First-principles data

MoCoGa in F-43m, no. 216 | r2SCAN + spin-orbit coupling | r2SCAN Eg w/ SOC 0.05 eV